Crystal & System & Functional & Remark & X-ray absorption onset E_onset at the O K edge (0.25 Mb criterion) [eV] & Centroid energy of the O K-edge absorption spectrum between 528 and 548 eV [eV] & Energy of the 1st of 4 peaks in the oxygen K-edge X-ray absorption spectrum [eV] & Photon energy of O K-edge absorption peak 2 of 4 [eV] & O K-edge absorption peak energy (3rd of 4 peaks) [eV] & 4th peak energy in O K-XANES (of 4 peaks) [eV] \\
\hline
amorphous InGaZnO4 & O atom (neighbours Zn at 1.97 Å (which has 4 O), Ga at 1.99 Å (5 O), In at 2.13 Å (5 O), Zn at 2.16 Å (5 O)), defect-free, quenched sample 2, 1 eV broadening, energy scale calibrated to ZnO's measured peak & LAK with a full core hole on r²SCAN geometries & such values missed their lab check; a learned potential made the glass & 531.69 & 538.45 & 533.1 & 535.6 & 537.6 & 540.3 \\